Computed values

We ran r2SCAN on CsHS (P21/m) and found that its min. optical phonon freq. at Γ (imag. as negative) is 21.52 1/cm, its average high-frequency dielectric constant is 2.690 and its orientationally averaged refractive index in the long-wavelength limit is 1.640. We ran PBEsol on rhombohedral AuSr (R-3m) and found that its min. optical phonon freq. at Γ (imag. as negative) is 40.38 1/cm.